{"formula": "Ba2HoSbO6", "sg": "Fm-3m, #225", "xc": "r²SCAN", "remark": "not the ground state", "largest spin moment on one atom [μB]": 3.852}
{"formula": "sodium triniobate", "sg": "Pmmn, #59", "case": "Nb-site Ta (4-fold site), 1 out of 12", "xc": "LDA", "remark": "doubtful: it includes the strain energy of another functional's geometry", "substitution energy [eV]": -0.3}
{"formula": "Pd6Ag2B", "sg": "Fm-3m, #225", "case": "neutral Ag vacancy, 36-atom cell, chemical potentials of the pure elements", "xc": "vdW-DF3-opt2", "remark": "doubtful: it includes the strain energy of another functional's geometry", "formation energy [eV]": 1.7}
{"formula": "Pt2Ni(001)", "sg": "I4/mmm, #139", "case": "11.0 Å thick film", "xc": "PBEsol", "net magnetic moment [μB/atom]": 0.5}
{"formula": "Mg2VI6", "sg": "C2/m, #12", "xc": "HSE12", "calculated band gap [eV]": 4.3}
{"formula": "Sr2TiO3F2(100)", "sg": "P4/nmm, #129", "case": "9.4 Å thick film", "xc": "BEEF-vdW", "ionization energy [eV]": 5.6}
{"formula": "Ca4Al6O13", "sg": "I-43m", "case": "Cu substituting for Al, 1 in 12", "xc": "r2SCAN+rVV10", "substitution energy [eV]": 7.4}
{"formula": "LaBi3In4O12", "sg": "Pm, #6", "xc": "LAK", "remark": "doubtful: it includes the strain energy of another functional's geometry", "energy of mixing from BiInO3 and LaInO3 in the Pnma structure [meV/atom]": 1.932}